DFT results

amorphous InGaZnO_x (In/Ga/Zn molar ratio 2/1/1), O atom (bonded to 3 In; 3.12 Å from the defect) at interstitial H (charge -1; as H on metal; nearest metals Zn at 1.7 Å, Zn at 1.8 Å, In at 2.1 Å, In at 3.1 Å and In at 3.3 Å) | LAK on r2SCAN geometries (remark: such values missed their lab check; a learned potential made the glass; usually not the lowest form at this charge) | ¹⁷O C_Q: 3.10 MHz